DFT (r2SCAN) predicts that MnCuAs (Pnma) has a computed least direct gap of 0.15 eV. r2SCAN+D4 gives TaNbSi4P8 (Pm) a formation energy of -0.39 eV per atom. strained cells' stresses (r2SCAN+rVV10) gives HgZnSnTe4 (P-421m, No. 113) (temperature: 600, bands: hse06, carriers: electrons, doping: 19) a longitudinal modulus, as AMSET was given it of 50 GPa. DFT (r2SCAN) predicts that LiCuTe (F-43m) has a net magnetic moment of 0.00 μB per atom. Boltzmann equation in r2SCAN+U gives copper(II) oxide (C2/c, No. 15) (temperature: 300) a mean width of the phonons, as a share of their frequency, at 300 K by the Boltzmann equation in r2SCAN+U of 0.76 % and a share of the lattice thermal conductivity that is tunnelling between modes at 300 K by the Boltzmann equation in r2SCAN+U of 0.52 %. r2SCAN+rVV10 predicts that a (021)-oriented surface of LiMoOCl2F3 (C2/m, No. 12) has a surface energy of 0.13 J/m². r2SCAN+rVV10 gives Hf2Nb5Te2 (I4/mmm) a bulk modulus of 76 GPa. r2SCAN+rVV10 predicts that the (131) surface of KTlGa2Te3 (P2/m) has an ionization potential of 4.36 eV.